Computed values

The (010) surface of ordered NbAs0.75P0.25 (space group Cm) (6.8-Å-thick slab) was studied in r²SCAN, where its specific surface energy equals 2.15 J/m².